| compound | case | method | remark | change in adsorption energy relative to the clean surface (positive = weaker binding) [eV] |
|---|---|---|---|---|
| AlI₃ on the Al-precovered (14.3 atoms nm⁻²), Al/Co-terminated CoAl(110) surface | surface cell area 0.91 nm² | r2SCAN+rVV10//rev-vdW-DF2 | the same calculation in rev-vdW-DF2 missed its lab check on clean surfaces; an adsorbate has partly split; it may split as it lands; a ligand has nearly left the adsorbed molecule; the slab's lower magnetic state isn't used | 1.16 |
| SiHCl₂ adsorbate on a C54-type TiSi₂(111) slab with Si termination and 1.7 preadsorbed C₆H₆ per nm² | surface cell area 1.82 nm² | RPBE//rev-vdW-DF2 | the same calculation in rev-vdW-DF2 missed its lab check on clean surfaces; the clean surface's cell may differ in width | -0.14 |
| CH₃OH on Cp-precovered Rh(111) (1.9 Cp/nm²) | surface cell area 1.57 nm² | optB88-vdW//rev-vdW-DF2 | the same calculation in rev-vdW-DF2 missed its lab check on clean surfaces; the clean surface's cell may differ in width; it binds differently on the clean surface | 0.08 |
| CH₃ adsorbed on Al-terminated θ-CuAl₂(001) precovered with 3.3 dmap per nm² | 1.83 nm² cell, dmap: 1-dimethylamino-2-propoxide | RPBE//rev-vdW-DF2 | the same calculation in rev-vdW-DF2 missed its lab check on clean surfaces; the clean surface's cell may differ in width | -0.26 |